Calculated properties

When Be on Al's site next to Y on Al's site in wurtzite AlN (P63mc) (charge 0, spin 1/2, about C1 symmetry, nucleus: Al with 4 N at 1.85 to 1.92 Å, 1.92 Å from the atom with the most spin) is calculated with DD-PBE0 on HSE06 geometries, the aluminum-27 nuclear quadrupole coupling eQV_zz/h is -5.79 MHz and the local spin population from Voronoi analysis is -0.002 electrons. When interstitial Ni in α-Al2O3 (R-3c) (charge +2, spin 1, about S6 symmetry, nucleus: Al with 6 O at 1.81 to 2.08 Å, 2.83 Å from the atom with the most spin, mean of 6 alike) is calculated with HSE06 (remark: the sign means little, as η is near 1), the aluminum-27 nuclear quadrupole coupling eQV_zz/h is -2.51 MHz and the EFG asymmetry (Vxx − Vyy)/Vzz is 0.90.